First-principles data

[PET-OMAD-S (machine-learned potential)] monoclinic SnSi2 (C2/m, No. 12): G_H = 32.53 GPa, Hill-averaged Young's modulus = 83.85 GPa, Poisson's ratio (Hill) = 0.289, calculated Vickers hardness (empirical relation) = 4.911 GPa, longitudinal wave velocity of the polycrystalline aggregate = 5.235 km s⁻¹, transverse sound velocity v_t of the polycrystalline aggregate = 2.852 km s⁻¹
[PET-OMat-S (machine-learned potential)] orthorhombic In3Nb2HfTi6 (Cmmm, No. 65): average volume per atom = 18.9 A^3/atom
[BLYP] tetragonal Mg5SSe4 (I4/mmm, No. 139), biaxial ε_∥ = -0.75%, (001) plane: energy difference ΔE with respect to the unstrained lattice = 1.205 meV/atom, avg. in-plane stress (+ = tension) = -0.960 GPa
[PET-MAD-S 1.6 (machine-learned potential)] monoclinic PtSrBaI (P2_1/m, No. 11): average volume per atom = 34.8 A^3/atom
[HSE] rhombohedral SnCdO3 (R-3c, No. 167) (remark: doubtful: it includes the strain energy of another functional's geometry): energy per atom referenced to the R-3 structure = 34.41 meV/atom
[EAM (force field)] Ta5Mo (Cmmm): bulk modulus B_0 = 202 GPa
[r²SCAN] rhombohedral BiTaNa2O6 (R3, No. 146), biaxial ε_∥ = -0.8%, (10-10) plane: lowest optical phonon frequency at Γ (imaginary shown as negative) = 35.39 cm-1, average ε_∞ = 5.042, directionally averaged long-wavelength refractive index = 2.245
[GGA-PBEsol] monoclinic Ta2SiGe (P2/m, No. 10): Poisson's ratio (Hill) = 0.308, longitudinal wave velocity of the polycrystalline aggregate = 4.914 km s⁻¹, transverse sound velocity v_t of the polycrystalline aggregate = 2.588 km s⁻¹, Debye temperature (elastic) = 342.5 K
[r²SCAN] orthorhombic Ga2SSe2 (Imm2, No. 44): average volume per atom = 24.3 A^3/atom
[GLLB-SC] ZnCd3SeTe3 (Pmm2): electron effective mass m* = 0.08 m0
[GGA-PBEsol] LiSr2CuBi2 (P-6m2): bulk modulus B_0 = 39 GPa
[revTPSS] HfAu5 (P-62m): density of electronic states g(E) within roughly 0.2 eV on either side of the Fermi level = 0.500 states/eV per atom
[r²SCAN+D3(BJ)+SOC] rhombohedral RaNa4P2 (R-3m, No. 166), -3% uniaxial strain parallel to [1-100]: average volume per atom = 25.1 A^3/atom
[PET-MAD-S 1.6 (machine-learned potential)] trigonal Al2Pd2MgBa (P-3m1, No. 164): bulk modulus B_0 = 59 GPa
[GGA-PBEsol] cubic NiCr4AgTe8 (F-43m, No. 216): elastic stiffness c44 = 18.26 GPa, max. atomic spin moment m_s = 2.893 μ_B, Poisson's ratio (Hill) = 0.367, longitudinal wave velocity of the polycrystalline aggregate = 3.691 km s⁻¹, transverse sound velocity v_t of the polycrystalline aggregate = 1.689 km s⁻¹, Debye temperature (elastic) = 196.0 K
[PET-OMat-S (machine-learned potential)] tetragonal Li2NaCsTe2 (P4mm, No. 99): bulk modulus B_0 = 15 GPa
[GGA-PBEsol] rhombohedral HgMgO2 (R-3m, No. 166): calculated energy band gap = 1.90 eV
[GGA-PBEsol] NaLaAuSb (F-43m) (remark: doubtful: the gap is so narrow that the bands may be inverted): electron effective mass m* = 0.15 m0
[HSEsol] cubic Al2Sc6CO (Fm-3m, No. 225): calculated energy band gap = 0.00 eV
[r²SCAN+D3(BJ)-ATM+SOC] Cu2SnCl6 (R3): reciprocal of the direction-averaged inverse hole effective mass = 3.116 m0
[HSE] cubic AlCoPtZr (F-43m, No. 216) (remark: not the ground state): bulk modulus B_0 = 169 GPa
[HSE] triclinic Ga2ZnSTe3 (P1, No. 1): calculated energy band gap = 1.90 eV
[r²SCAN] rhombohedral In2PAs (R3m, No. 160), biaxial ε_∥ = +2%, (0001) plane: energy difference ΔE with respect to the unstrained lattice = 8.629 meV/atom, avg. in-plane stress (+ = tension) = 2.474 GPa
[HSE] rhombohedral InAuS2 (R-3m, No. 166): E_form = -0.48 eV atom⁻¹
[r²SCAN] rhombohedral TeO3 (R-3c, No. 167) (remark: without LO-TO splitting): highest phonon wavenumber at q = 0 (without LO–TO splitting) = 860 cm-1
[HISS] tetragonal ZnPd2Au (P4/mmm, No. 123) (remark: doubtful: it relaxed to a cell whose proportions differ from the given one's by over 8%; without LO-TO splitting): highest phonon wavenumber at q = 0 (without LO–TO splitting) = 208 cm-1
[HSE] hexagonal MoMgN2 (P6_3/mmc, No. 194), biaxial ε_∥ = +4.5%, (10-10) plane: calculated energy band gap = 1.32 eV
[PET-MAD-S 1.6 (machine-learned potential)] monoclinic BAl2N3 (Cc, No. 9), biaxial ε_∥ = +2%, (100) plane: energy difference ΔE with respect to the unstrained lattice = 11.98 meV/atom, avg. in-plane stress (+ = tension) = 10.54 GPa
[MACE-MPA-0 (machine-learned potential)] rhombohedral GaSrB2O6 (R-3, No. 148): lowest optical phonon frequency at Γ (imaginary shown as negative) = 100.3 cm-1
[LDA] trigonal AlGaN2 (P3m1, No. 156), keeping the InAlN2 lattice: electron effective mass m* = 0.18 m0
[r²SCAN] tetragonal InRu2Y3 (P4/mmm, No. 123), biaxial ε_∥ = -2%, (110) plane (remark: without LO-TO splitting): highest phonon wavenumber at q = 0 (without LO–TO splitting) = 222 cm-1
[B1WC] rhombohedral CdPb4S5 (R-3m, No. 166), keeping the Pb4CdSe5 lattice: calculated energy band gap = 1.29 eV